r2SCAN molecular dynamics run on low-cristobalite SiO2(101) with 4.9 single silanol groups per nm², then 4.9 HCl per nm² added, recoil ejection of HCl from the surface, HCl kicked as a whole along the outward surface normal, no covalent bonds to the surface, H 0.34 Å below the highest atom, 1.63 nm² cell, 0 K (remark: not checked against measurements; the threshold for a recoil of one of its atoms alone could be quite different) finished: threshold recoil energy = 0.651 eV, ratio of the threshold recoil energy to the frozen-atom removal energy = 1.08
r2SCAN molecular dynamics run on initially bare Al(110), then modified (added F: 2.2 per nm²), recoil ejection of F from the surface, kick along the outward normal to the F atom, which has 1 F-Al bond to the surface and is outermost, 0.90 nm² cell at 0 K (remark: this method missed its lab check on differences between elements' cohesive energies) finished: threshold recoil energy = 6.65 eV, ratio of the threshold recoil energy to the frozen-atom removal energy = 1.21
r2SCAN molecular dynamics run on (-111) surface of monoclinic HfO2, hydroxylated with 2.3 terminal and 2.3 bridging OH groups per nm², after exchange of OH for Br at 3.1 per nm², recoil ejection of HfBr from the surface, kick away from the surface along its normal, on HfBr as a whole incl. bridging ligands, 5 Hf-O, 1 Hf-Br and 1 Br-Hf anchoring bonds, Hf 2.05 Å below the topmost atom, 1.31 nm² cell, 0 K (remark: not checked against measurements; may be off, as the trajectory didn't conserve energy well; it passes close to another atom; a weaker kick sends it skimming sideways, and might free it in the end; the threshold for a recoil of one of its atoms alone could be quite different) finished: threshold recoil energy (at which the Hf leaves as HfBr2O) = 22.8 eV
r2SCAN molecular dynamics run on dimerized Si0.5Ge0.5(100) (2×1) with one Cl adsorbed on every dimer atom, recoil ejection of SiCl from the surface, kick 25° from the outward normal at a random open azimuth to the group SiCl as a whole, which has 3 Si-Ge bonds to the surface and whose Si lies 2.03 Å below the highest atom, 1.22 nm² cell at 0 K (remark: not checked against measurements; may be off, as the trajectory didn't conserve energy well; the threshold for a recoil of one of its atoms alone could be quite different) finished: threshold recoil energy = 7.65 eV, ratio of the threshold recoil energy to the frozen-atom removal energy = 1.36